DFT results

With PBEsol ΔSCF on r²SCAN+rVV10 geometries, we obtain for a surface Ge atom (bonded to 3 Ge, and to Al of the adsorbate; 0.3 Å below the adsorbate-free surface's top heavy atom) beside reacted AlEt3 (split into C4H10Al (on Ge) and C2H5 (on Ge)) on clean Ge(100)-p(2×2) with buckled dimers (adsorbate coverage of 0.78 per nm²) (remark: its lab check passed, but had no case like this; a 3p hole stands in for the 3d one; other products may be lower) a Ge 3d5/2 BE (vs. E_vac of the adsorbate-free surface, one-point calibration to experiment) of 33.63 eV and a binding energy offset of the germanium 3d5/2 photoemission peak from the substrate's own peak of -0.20 eV.